Simulation summary

amorphous In-Ga-Zn oxide (In:Ga:Zn = 4:2:3), O vacancy (charge +1; the missing O was bonded to 1 In, 1 Ga and 1 Zn; nearest metals Ga at 1.9 Å, Zn at 2.4 Å, In at 2.5 Å, Zn at 2.9 Å and In at 3.5 Å) by HSE06 hybrid DFT (remark: not checked against measurements; a learned potential made the glass; it may ionize in a larger cell) -> excess energy over the mean of the next higher and next lower charge states (positive means never the ground state) 0.36 eV
amorphous In-Ga oxide (In:Ga = 1:2), O vacancy holding one H (charge 0; as H on metal; the missing O was bonded to 1 In and 2 Ga; nearest metals Ga at 1.7 Å, Ga at 1.9 Å, Ga at 3.0 Å, Ga at 3.2 Å and In at 3.3 Å) by HSE06 hybrid DFT (remark: not checked against measurements; a learned potential made the glass; it may ionize in a larger cell) -> excess energy over the mean of the next higher and next lower charge states (positive means never the ground state) 0.72 eV